Calculated properties

Calculations on the (0001) facet of Mg7In2 [P-31m] (7.8-Å-thick slab) with r2SCAN yield a specific surface energy of 0.62 J m-2. Calculations on the (110) facet of In6P2As3Sb [P2/m] (10.3-Å-thick slab) with LDA (remark: doubtful: it includes the strain energy of another functional's geometry) yield a specific surface energy of 0.68 J m-2. Calculations on the (10-10) facet of Y3Pd2Ga3Ge [P-62m] (19.1-Å-thick slab) with r2SCAN yield a specific surface energy of 1.39 J m-2. With MACE-MPA-0 (machine-learned potential), we obtain for the (001) facet of ordered InP0.2As0.8 [I4/mmm] (14.0-Å-thick slab) a specific surface energy of 0.32 J m-2. Calculations on the (010) facet of In2Al [Fddd] (7.2-Å-thick slab) with PET-MAD-S 1.6 (machine-learned potential) yield a specific surface energy of 0.50 J m-2. Calculations on the (110) facet of Ta3MnRu2 [P4/mmm] (4.3-Å-thick slab) with HSE06 (remark: doubtful: it includes the strain energy of another functional's geometry) yield a specific surface energy of 2.70 J m-2. Calculations on the (11-20) facet of RuCo3Cu [R3m] (3.8-Å-thick slab) with PBEsol yield a specific surface energy of 2.69 J m-2. With PBEsol, we obtain for the (0001) facet of K4PdAs2 [R-3m] (9.2-Å-thick slab) a specific surface energy of 0.15 J m-2. Calculations on the (110) facet of MgTiCuIn [P4mm] (4.3-Å-thick slab) with PBEsol yield a specific surface energy of 1.18 J m-2. With r2SCAN, we obtain for the (100) surface of Ti4MoC4 [I4/m] (13.5 Å film) a specific surface energy of 2.66 J m-2. With LDA, we obtain for the (110) facet of dinickel boride [Fm-3m] (8.5-Å-thick slab) (remark: doubtful: it includes the strain energy of another functional's geometry) a specific surface energy of 2.58 J m-2. With SevenNet-l3i5 (machine-learned potential), we obtain for the (101) facet of Ti5AlPb2 [I4/mcm] (6.9-Å-thick slab) a specific surface energy of 1.15 J m-2.